Calculated properties

| Crystal | Space group | Case | Theory | Average nearest-neighbor distance [Å] | Slab thickness d between the centres of the outermost atoms [Å] | Shortest nearest-neighbor distance [Å] |
|---|---|---|---|---|---|---|
| MoN | P63/mmc | (10-10) surface, 9.8 Å film | DFT-PBEsol | 2.109 | 8.723 | 2.077 |